Computed values

Q: What does HSE06 give for O4WZr [Pc, monoclinic] (remark: doubtful: it includes the strain energy of another functional's geometry)?
A: The energy of mixing from ZrO2 and WO2 in the P21/c structure is 84.78 meV/atom.

Task: estimate the HSE06 result for O8WZr3 [P1, triclinic] (remark: doubtful: it includes the strain energy of another functional's geometry).
Answer: energy of mixing from ZrO2 and WO2 in the P21/c structure 74.18 meV/atom